DFT results

PbHg2O4 [C2/m]; r²SCAN; highest principal lattice thermal conductivity (LTC) at room temperature from an r2SCAN phonon BTE calculation: 10.38 W/m-K
orthorhombic AlCa2F7 [No. 62]; HSE; calculated lowest direct bandgap: 9.60 eV
orthorhombic GaNO2Zn2 [No. 36]; r²SCANh; average volume per atom: 11.6 A^3/atom
Ga2SiO4F2 [Pnma], temperature: 300, mass of: Si, mass: 72.6; Boltzmann equation in r²SCAN, with Si's mass set to 72.6; κl,avg (300 K, BTE, r2SCAN, mass of one element modified): 13.27 W/m-K; phonon thermal conductivity κph in the highest-κ direction at room temperature, from the Boltzmann equation with r2SCAN and a modified mass for one element: 14.02 W/m-K; lowest directional κL at room temperature (r2SCAN, phonon BTE, mass of one element altered): 12.21 W/m-K; ratio of κph along the most conductive direction to that along the least conductive at room temperature with one element assigned a different mass (Boltzmann transport, r²SCAN meta-GGA): 1.15; orientationally averaged lattice thermal conductivity κl at room temperature with monoisotopic elements and mass substitution on one species (Peierls–Boltzmann equation, r2SCAN): 13.35 W/m-K; r²SCAN BTE mode-averaged phonon linewidth normalized by frequency at room temperature with mass substitution on one element: 1.37 %
rhombohedral ordered Hg0.5Zn0.5Te0.5S0.5 [No. 160]; r²SCAN+rVV10; bulk modulus B: 56 GPa
rhombohedral O6PuSr3 [No. 148]; r²SCAN; average volume per atom: 17.3 A^3/atom
tetragonal BeP2 [No. 141], temperature: 300; r²SCAN+rVV10; fractional four-phonon contribution to the inverse lifetime of heat-carrying phonons at room temperature from Boltzmann transport theory at the r2SCAN level: 6.7 %; thermal-conductivity-weighted median phonon mean free path at room temperature from r2SCAN BTE calculations: 287.4 nm
tetragonal Tb3Tm [No. 139]; r²SCAN; crystal density: 8.50 g/cm^3; signed distance to the hull of all other phases (positive above): 56 meV atom⁻¹; DOS at the Fermi level: 1.34 per eV per atom
tetragonal Hf4MnZn3 [No. 123]; r²SCAN; magnetization M: 0.00 μB/atom
monoclinic C3Ta2Zr2 [No. 12]; r²SCAN; bulk modulus B: 226 GPa
delafossite AgLuO2; HSE; calculated band gap: 3.52 eV
NpRu6Al5 [C2/m]; r²SCAN, with independent particles; imaginary refractive index k of the film at 193 nm: 1.87; film refractive index at 193 nm: 2.09; absorber thickness for OD = 3 at λ = 193 nm: 56 nm
tetragonal Mn9O16Zn3 [No. 115]; r²SCAN+rVV10; minimum optical phonon frequency at q = 0: 91 cm⁻¹
Mo2As3P [Cm], gap: HSE06, wavelength: 365, period: 100, width: 30, height: 200; r²SCAN, with independent particles; film refractive index at 365 nm: 4.41; imaginary refractive index k of the film at 365 nm: 2.53
triclinic CI5La3 [No. 2]; r²SCAN+rVV10; formation energy per atom: -1.53 eV atom⁻¹
SbTe [P-3m1]; r²SCAN+D4; formation energy per atom: -0.10 eV atom⁻¹